DFT results

Within HSE06 on r2SCAN geometries, an In atom (bonded to 4 O at 2.01 to 2.12 Å) in a-InGaZnO4 (cooling rate 3 K/ps) (defect-free, quenched sample 2) (remark: such values missed their lab check, which had only other elements; a learned potential made the glass) is found to have a ¹¹⁵In quadrupole coupling C_Q (eQV_zz/h) of -319 MHz.